akdalaite (Al<sub>5</sub>O<sub>7</sub>(OH)) by r2SCAN meta-GGA → formation energy -3.07 eV/atom
monoclinic La<sub>4</sub>InCl<sub>5</sub> (C2/m) by r2SCAN+rVV10 → formation energy -1.97 eV/atom
monoclinic C<sub>7</sub>H<sub>7</sub>BN<sub>2</sub>O (P2<sub>1</sub>/c) by r2SCAN+rVV10 → formation energy -0.23 eV/atom
monoclinic Cu<sub>5</sub>SbCl<sub>12</sub> (C2/m) by r2SCAN+rVV10 → formation energy -0.81 eV/atom
monoclinic La<sub>2</sub>YC<sub>6</sub> (C2/m) by r2SCAN meta-GGA → formation energy -0.33 eV/atom
hexagonal MnGaAm<sub>3</sub>S<sub>7</sub> (P6<sub>3</sub>) by r2SCAN meta-GGA → formation energy -1.61 eV/atom
tetragonal LaNi<sub>2</sub>Sb<sub>2</sub> (P4/nmm) by r2SCAN meta-GGA → formation energy -0.74 eV/atom
triclinic C<sub>15</sub>H<sub>18</sub>N<sub>4</sub>O<sub>2</sub> (P-1) by r2SCAN+rVV10 → formation energy -0.16 eV/atom
La2MgCu3Zn4 (P-4m2) by r2SCAN meta-GGA → formation energy -0.23 eV/atom
cubic VCoRhCu (F-43m) by r2SCAN meta-GGA → formation energy -0.13 eV/atom
YB2C2 (I4/mcm) by r2SCAN meta-GGA → formation energy -0.52 eV/atom
LiZrPt (Cmcm) by r2SCAN meta-GGA → formation energy -0.81 eV/atom
Mn(O2)F4 (P-1) by r2SCAN+rVV10 → formation energy -1.81 eV/atom
AgBiO2 (C2/m) by r2SCAN meta-GGA → formation energy -0.81 eV/atom
tetragonal ZrCo<sub>4</sub>As<sub>2</sub> (P4<sub>2</sub>/mnm) by r2SCAN meta-GGA → formation energy -0.40 eV/atom
monoclinic LiTlNpBr<sub>5</sub> (C2/c) by r2SCAN+rVV10 → formation energy -1.58 eV/atom